Simulation summary

gaseous RuO(CH3CH(CH3)O)F3 | PBE0-D3(BJ)//ωB97X-D3(BJ) | ET − ES: 15.9 kJ mol⁻¹
gaseous Mo(CH3N(CH3)NH)(N(CH3)2)3 | r²SCAN-D4//ωB97X-D3(BJ) | ET − ES: 7.5 kJ mol⁻¹
gaseous NiH(SH)Cl2 | r²SCAN-D4//ωB97X-D3(BJ) (remark: spin-contaminated; a species has a lower, rearranged form) | ET − ES: -1.1 kJ mol⁻¹
gaseous Ni(NH2)2Cl2 | r²SCAN-D4//ωB97X-V (remark: spin-contaminated; a species has a lower, rearranged form) | ET − ES: 17.5 kJ mol⁻¹ | energy of the quintet relative to the singlet: 67.2 kJ/mol